{"formula": "rhombohedral AlSiTe", "sg": "R-3m", "case": "freestanding sheet, 2L", "xc": "r²SCAN+rVV10", "ionization potential [eV]": 4.87}
{"formula": "orthorhombic LaSeCl", "sg": "Pnma", "case": "(100) face, 7.5 Å thin film", "xc": "HISS", "ionization potential [eV]": 6.47}
{"formula": "tetragonal GaAl2BN4", "sg": "I-4", "case": "(100) face, 8.5 Å thin film", "xc": "HSE06 hybrid DFT", "remark": "doubtful: a missing or small moment may come from starting with too little spin, or none", "ionization potential [eV]": 6.18}
{"formula": "tetragonal SrScAs", "sg": "P4/nmm", "case": "(100) face, 6.4 Å thin film", "xc": "HSE06 hybrid DFT", "ionization potential [eV]": 3.22}
{"formula": "cubic radium telluride (RaTe)", "sg": "Fm-3m", "case": "(110) face, 12.6 Å thin film", "xc": "HSE06 hybrid DFT", "ionization potential [eV]": 4.22}
{"formula": "Cd3S2Se", "sg": "P63mc", "case": "(10-10) surface, 7.3 Å film", "xc": "DFT-LDA", "ionization potential [eV]": 5.98}
{"formula": "cubic silver astatide (AgAt)", "sg": "F-43m", "case": "(110) face, 11.7 Å thin film", "xc": "optB86b-vdW", "remark": "doubtful: the cells may differ in a second way, such as a distortion that only some of them made, so their differences needn't come from the stated change", "ionization potential [eV]": 5.66}
{"formula": "Ac2SnAt2", "case": "point defect Ge_Sn in a sheet, 1-in-7 replacement", "xc": "r2SCAN meta-GGA", "ionization potential [eV]": 4.58}